{"compound": "monoclinic Rb3PrTb2Te6", "space_group": "C2/m", "method": "r2SCAN+rVV10", "⟨q_Bader⟩(Rb) [e]": 0.78, "⟨q_Bader⟩(Pr) [e]": 1.79, "⟨q_Bader⟩(Tb) [e]": 1.80, "⟨q_Bader⟩(Te) [e]": -1.29}
{"compound": "Cu2Se", "space_group": "P43212", "method": "r²SCAN", "⟨q_Bader⟩(Cu) [e]": 0.32, "⟨q_Bader⟩(Se) [e]": -0.65}
{"compound": "monoclinic Cs2KU2Si4O14", "space_group": "P2/m", "method": "r2SCAN+U", "⟨q_Bader⟩(Cs) [e]": 0.90, "⟨q_Bader⟩(K) [e]": 0.85, "⟨q_Bader⟩(U) [e]": 2.82, "⟨q_Bader⟩(Si) [e]": 3.33, "⟨q_Bader⟩(O) [e]": -1.55}
{"compound": "Y2Au6Si3", "space_group": "P-62m", "method": "r²SCAN", "⟨q_Bader⟩(Y) [e]": 1.87, "⟨q_Bader⟩(Au) [e]": -1.01, "⟨q_Bader⟩(Si) [e]": 0.77}